KGaTe2 [I-42d]
functional: SevenNet-0 (machine-learned potential)
volume: 37.6 Å3/atom

ordered YSc0.5Al0.5N2 [No. 82], oxygen at the nitrogen position, 25% O doping
functional: TM
remark: doubtful: the moment doesn't fit the electron count, so bands are partly filled on this k-mesh
net spin magnetisation per cell: 0.730 μB
maximum atom-resolved spin moment: 0.176 μB

Nb2Ni (100) surface [No. 140], 12.3 Å slab
functional: HSE06
remark: doubtful: it includes the strain energy of another functional's geometry
surface energy: 2.62 J/m2

RhSbS3 [P21/m], sheet, 1 layer
functional: mTASK
calculated smallest valence-to-conduction band gap at the same k-point: 0.983 eV

YSc2N3 [No. 164]
functional: LAK
DOS within ~0.4 eV of E_F: 0.009 states/eV per atom

WTi2C2Si [No. 194], antimony at the silicon position, site fraction 1/8
functional: OFR2
DOS within ~0.4 eV of E_F: 0.472 states/eV per atom

HfGe2 [Cmcm], neutral Ge vacancy (8-fold site), 30-atom cell, Hf-rich
functional: PBEsol
formation energy: 0.22 eV

Sc6Zn5Si [No. 65]
functional: HISS
DOS within ~0.4 eV of E_F: 0.442 states/eV per atom

Pd2NiSn4 [R-3m], (10-11) surface, 14.4 Å film
functional: HSE06
DOS within ~0.2 eV of E_F: 0.374 states/eV per atom

Mn3Ge [No. 221]
functional: WC
remark: doubtful: it includes the strain energy of another functional's geometry
formation energy per atom: -0.04 eV atom⁻¹

Sr2PAt [No. 166], neutral astatine-on-strontium antisite defect, calculated in a cell of 28 atoms
functional: PBEsol
net spin magnetisation per cell: 0.999 μB
maximum atom-resolved spin moment: 0.183 μB

AgCu2AsSe2S2 [No. 42]
functional: MACE-MPA-0 (machine-learned potential)
volume: 21.7 Å3/atom